Task: estimate the optB88-vdW result for Na4Zn2TiSnS2Se6 (Cm) (remark: doubtful: it includes the strain energy of another functional's geometry).
Answer: energy of mixing from Na2ZnSnSSe3 and Na2ZnTiSSe3 in the Cm structure 0.421 meV/atom